r²SCAN gives CrRh<sub>6</sub>Zn<sub>5</sub> [Cmmm, no. 65] a nearest-neighbour bond length d(Cr–Rh) of 2.57 angstrom and a nearest-neighbour bond length d(Rh–Zn) of 2.58 angstrom.

r2SCAN+rVV10 gives TlInZrCl<sub>6</sub> [P-31c, no. 163] a nearest-neighbour bond length d(Zr–Cl) of 2.48 angstrom, a nearest-neighbour bond length d(In–Cl) of 3.12 angstrom and a nearest-neighbour bond length d(Tl–Cl) of 3.16 angstrom.

r²SCAN gives KMgAlH6 [P312] a nearest-neighbour bond length d(Al–H) of 1.75 angstrom, a nearest-neighbour bond length d(Mg–H) of 1.93 angstrom and a nearest-neighbour bond length d(K–H) of 2.60 angstrom.

r²SCAN predicts that Cs<sub>2</sub>CaSnF<sub>6</sub> [Fm-3m, no. 225] has a nearest-neighbour bond length d(Ca–F) of 2.25 angstrom, a nearest-neighbour bond length d(Sn–F) of 2.38 angstrom and a nearest-neighbour bond length d(Cs–F) of 3.27 angstrom.

r²SCAN predicts that ZrTiO<sub>4</sub> [I4<sub>1</sub>md, no. 109] has a nearest-neighbour bond length d(Ti–O) of 1.93 angstrom and a nearest-neighbour bond length d(Zr–O) of 2.07 angstrom.

r²SCAN predicts that CmCrPo2O [C2/m] has a nearest-neighbour bond length d(Cr–O) of 2.07 angstrom, a Cm–O nearest-neighbor distance of 2.34 angstrom and a nearest-neighbour bond length d(Cr–Po) of 2.79 angstrom.

r2SCAN+U+rVV10 gives Li<sub>4</sub>MnBr<sub>6</sub>F [F-43m, no. 216] a nearest-neighbour bond length d(Li–F) of 1.88 angstrom, a nearest-neighbour bond length d(Li–Br) of 2.52 angstrom and a nearest-neighbour bond length d(Mn–Br) of 2.58 angstrom.

r²SCAN predicts that TaNb<sub>3</sub>Se<sub>6</sub> [P6<sub>3</sub>22, no. 182] has a nearest-neighbour bond length d(Ta–Se) of 2.60 angstrom and a nearest-neighbour bond length d(Nb–Se) of 2.61 angstrom.